Simulation summary

formula & symmetry & case & method & remark & substitution energy E_sub [eV] \\
\hline
rock-salt ThC & Fm-3m & O substituting for C, 1 in 16 & optPBE-vdW & doubtful & -5.88 \\
hexagonal AlB2 (aluminum diboride) & P6/mmm & Si dopant on an Al site (Si_Al), 1 in 8 & HSE & - & 2.16 \\
hexagonal Mg6ZnAl & P-6m2 & Sn dopant on an Al site (Sn_Al), 1 in 6 & HSE & doubtful: it includes the strain energy of another functional's geometry & -0.36 \\
tetragonal MgCd5Te6 & P-4m2 & I dopant on a Te site (I_Te) (site 1 of 3), 1 in 12 & MACE-MPA-0 (machine-learned potential) & - & 0.47 \\
triclinic Sr5PtAg2 & P-1 & Pd dopant on a Pt site (Pd_Pt), 1 in 4 & GGA-PBEsol & - & 0.62 \\
monoclinic ordered Mg0.5Hg0.5S & Cm & Au dopant on a Mg site (Au_Mg) (site 2 of 2), 1 in 8 & PET-OMat-S (machine-learned potential) & - & 3.60 \\
L12 TiRh3 & - & Pb dopant on a Ti site (Pb_Ti), 1 in 8 & optPBE-vdW & - & 2.91 \\
chalcopyrite zinc germanium phosphide & I-42d & Au dopant on a Ge site (Au_Ge), 1 in 8 & PET-MAD-S 1.6 (machine-learned potential) & - & 1.82 \\
rhombohedral NiAg2Al5 & R3m & Zn dopant on an Ag site (Zn_Ag) (next to 6 Ag and 6 Al), 1 in 8 & GGA-PBEsol & - & 0.19 \\
hexagonal MgLaAg2 & P63/mmc & Cd dopant on an Ag site (Cd_Ag), 1 in 16 & PET-OMAD-S (machine-learned potential) & - & -0.04 \\
hexagonal Ti3Ir2In3 & P-62m & Sc dopant on a Ti site (Sc_Ti), 1 in 9 & MACE-MPA-0 (machine-learned potential) & - & -0.36 \\
PbO2 & Pnma & Zr substituting for Pb, 1 in 8 & GGA-PBEsol & - & -7.55 \\
monoclinic Sn2Mo2S7Te & Cm & Se dopant on a S site (Se_S) (site 4 of 5), 1 in 28 & PET-OMat-S (machine-learned potential) & - & 0.20 \\
β-mercury sulfide & - & N dopant on a S site (N_S), 1 in 16 & SevenNet-0 (machine-learned potential) & - & 3.24 \\
pyrite-type tin dioxide & Pa-3 & P dopant on a Sn site (P_Sn), 1 in 8 & r²SCAN & - & 2.53 \\
trigonal Nb3TiC2Sn2 & P3m1 & As dopant on a Sn site (As_Sn) (next to 6 Nb and 6 Sn), 1 in 8 & GGA-PBEsol & - & -0.22 \\
inverse perovskite Ca3TlN & - & Cd dopant on a Ca site (Cd_Ca), 1 in 24 & PET-MAD-S 1.6 (machine-learned potential) & - & 1.22 \\
In2AlAs3 & C2221 & Ge substituting for As (next to 2 Al and 2 In), 1 in 12 & rev-vdW-DF2 & - & 1.35 \\
FeSi-type RuGe & - & In dopant on a Ru site (In_Ru), 1 in 16 & PET-OMat-S (machine-learned potential) & - & 1.30 \\
monoclinic gallium(III) sulfide & - & Ta dopant on a Ga site (Ta_Ga) (site 2 of 2), 1 in 12 & GGA-PBEsol & - & 1.67 \\
Ba3Sc2ZrO9 & P-3m1 & Lu substituting for Sc, 1 in 4 & SevenNet-0 (machine-learned potential) & - & -0.10 \\
fluorite-type CoSi2 & Fm-3m & Sn substituting for Co, 1 in 8 & r2SCAN+rVV10 & - & 4.08 \\
ZrNbCN & Pmm2 & O substituting for N (next to 4 Nb and 2 Zr), 1 in 8 & MACE-MPA-0 (machine-learned potential) & - & -1.45 \\
Hf2TiSiC4 & P3m1 & Sc substituting for Ti, 1 in 4 & r2SCAN+D3(BJ) & - & 1.32 \\
fluorite-type PtSn2 & Fm-3m & Al substituting for Pt, 1 in 8 & GGA-PBEsol & doubtful & 1.96 \\
La2PtSe & R-3m & Cl substituting for Se, 1 in 7 & LDA & doubtful: it includes the strain energy of another functional's geometry & -0.08 \\
monoclinic Ag4CdGe2S7 & Cc & Ca dopant on an Ag site (Ca_Ag) (site 4 of 4), 1 in 8 & HSE & doubtful: it includes the strain energy of another functional's geometry & -2.31 \\
V2Pd3 & I4/mmm & Co substituting for Pd (next to 4 Pd and 8 V), 1 in 15 & r2SCAN+rVV10 & doubtful: it includes the strain energy of another functional's geometry & 0.46 \\
hexagonal Hf5Si3 & P63/mcm & Bi dopant on a Si site (Bi_Si), 1 in 12 & r2SCAN+rVV10 & - & 2.15 \\
orthorhombic Ca2CoC2N2 & Ibam & Al dopant on a Co site (Al_Co), 1 in 4 & r²SCAN & - & 1.83 \\
AlTaC2 & P3m1 & Si substituting for Al, 1 in 9 & MACE-MPA-0 (machine-learned potential) & doubtful & 0.39 \\
rhombohedral Be6NiZn & R-3m & Ga dopant on a Be site (Ga_Be) (next to 10 Be, 1 Ni and 3 Zn), 1 in 24 & LDA & doubtful: it includes the strain energy of another functional's geometry & 0.84 \\